First-principles data

We ran rev-vdW-DF2 on BHCl2(ads) → BHCl(ads) + Cl(ads) on the Mo(110) surface and found that its Cl-B distance in the transition state (breaking bond) is 2.17 Å, its magnitude of the transition state's imaginary frequency (rigid slab) is 157 cm-1, its net Bader charge on the adsorbate in the transition state is -0.95 e and its zero-point correction to the forward barrier is -0.03 eV. When BCl3(ads) → BCl2(ads) + Cl(ads) on the W(110) surface is calculated with rev-vdW-DF2, the Cl-B distance in the transition state (breaking bond) is 2.22 Å, the magnitude of the transition state's imaginary frequency (rigid slab) is 262 cm-1, the net Bader charge on the adsorbate in the transition state is -1.00 e and the zero-point correction to the forward barrier is -0.03 eV.